B2GP-PLYP-D3(BJ)//ωB97X-D3(BJ) predicts that gaseous FeCl3 (name: iron trichloride) (remark: not checked against measurements) has an ionisation energy (vertical) of 11.31 eV, an electron affinity (vertical) of 3.97 eV, an adiabatic electron affinity (AEA) of 4.24 eV and a vertical detachment energy of the anion of 4.52 eV.

ωB97M-V//ωB97X-D3(BJ) predicts that gaseous PtI (name: platinum monoiodide) (remark: not checked against measurements; includes a large, rough spin-orbit shift) has an ionisation energy (vertical) of 8.68 eV and an adiabatic electron affinity (AEA) of 2.07 eV.

PBE0-D3(BJ)//ωB97X-D3(BJ) predicts that gaseous AlCl(OSiMe3) (name: chloro(trimethylsiloxo)aluminium) (remark: not checked against measurements) has an ionisation energy (vertical) of 8.48 eV, an adiabatic IE with rearrangement upon ionization of 6.74 eV, an electron affinity (vertical) of 1.41 eV, an adiabatic electron affinity (AEA) of 1.94 eV and a vertical detachment energy of the anion of 2.52 eV.

r2SCAN-D4//ωB97X-D3(BJ) predicts that gaseous SiH(NEt2) (name: (diethylamido)hydridosilicon) (remark: not checked against measurements) has an ionisation energy (vertical) of 8.00 eV and an adiabatic ionization energy (AIE) of 7.53 eV.